Compound; Space group; Functional; Remark; Intrinsic S at 900 K [μV/K]
Se3Ta; P2_1/m, No. 11; r²SCAN + SOC; The undoped crystal's own electrons and holes change the coefficient by 10 μV/K or more up to 10²⁰ per cm³ at 300 K, up to 10²¹ at 600 K and up to 10²¹ at 900 K, and the second set's often at heavier doping and lower temperature too. Those values hang on the overlap, and on giving electrons and holes the same relaxation time. r2SCAN can close a real gap. HSE06 gives these bands no gap; 17